Simulation summary

According to SevenNet-l3i5 (machine-learned potential), Cs3SF (Pm-3m) has a longitudinal speed of sound in a polycrystal of 2.578 km/s, a transverse speed of sound in a polycrystal of 1.355 km/s and an elastic Debye temperature of 135.3 K. At the DFT (PBEsol) level, Ta2OsIr2NiZn2 (P-4m2) shows a density of 16.33 g/cm³, a mean distance to the nearest neighbour of 2.640 Å, a lattice constant a of 4.134 Å, a lattice constant c of 6.702 Å and a mean distance from the Os site to its 12 nearest neighbours of 2.758 Å. According to HSE12s, ZrRu2N (P4/nmm) (remark: doubtful; without LO-TO splitting) has a top optical phonon of 634 cm-1. At the r2SCAN meta-GGA level, Fe9Mo3Co2 (Amm2) (at p = 5 GPa) (remark: doubtful) shows a net moment of 1.78 μB/atom. At the TPSS level, Ca3Sc3Sn2TaO14 (P321) (remark: doubtful: it includes the strain energy of another functional's geometry) shows an energy of formation of -2.80 eV/atom. According to r2SCAN meta-GGA, Ti6CoPt (I4/mmm) has a volume of 15.6 Å³/atom. At the PET-MAD-S 1.6 (machine-learned potential) level, CsRbK2Cl4 (P2/m) shows a shear modulus (Hill average) of 9.52 GPa, a Young's modulus (Hill average) of 23.95 GPa, a Poisson's ratio (Hill average) of 0.258, a longitudinal speed of sound in a polycrystal of 3.357 km/s, a transverse speed of sound in a polycrystal of 1.917 km/s and an elastic Debye temperature of 193.7 K. According to r2SCAN meta-GGA, Eu2AgAuAs2 (P-6m2) has a calculated band gap of 0.00 eV. At the DFT (PBEsol) level, TlLiZnS2 (I-4m2) (remark: without LO-TO splitting) shows a top optical phonon of 434 cm-1. At the DFT (PBEsol) level, In3Al2P4As (Imm2) shows an energy of formation of -0.32 eV/atom. At the TASK level, Be2GeSiAs4 (I-4) shows a hole mass (harmonic mean over directions) of 0.219 m_e. According to HSE06 hybrid DFT, ordered Ca3As1.5P0.5 (Cm) (using the Sr6As3P cell parameters) has a calculated smallest direct gap of 1.339 eV.